Calculated properties

Os3ReLaAs12 (No. 148) by r²SCAN -> density 9.33 g cm⁻³, signed distance to the hull of all other phases (positive above) 27 meV atom⁻¹, atomization energy per atom 4.51 eV/atom, D(EF) 0.36 per eV per atom
YH2Cl (No. 63) by r²SCAN+rVV10 -> density 3.64 g cm⁻³, signed distance to the hull of all other phases (positive above) 61 meV atom⁻¹, atomization energy per atom 3.97 eV/atom
spinel Co3S4 by GGA-PBE -> computed electronic band gap 0.00 eV
Mg3Ni7B2 (R-3m) by r²SCAN -> total magnetic moment per atom 0.00 μB per atom
Pd2FeTe2 (No. 11) by r²SCAN -> density 8.38 g cm⁻³, signed distance to the hull of all other phases (positive above) 42 meV atom⁻¹, atomization energy per atom 3.74 eV/atom, D(EF) 0.45 per eV per atom
NaK2IF2 (No. 11) by r²SCAN -> formation energy per atom -2.44 eV/atom
VCoO3 (No. 2) by r²SCAN+U -> computed minimum vertical gap between the valence and conduction bands 1.35 eV
CoCsO2 (No. 43) by r²SCAN+U -> density 5.18 g cm⁻³, signed distance to the hull of all other phases (positive above) 27 meV atom⁻¹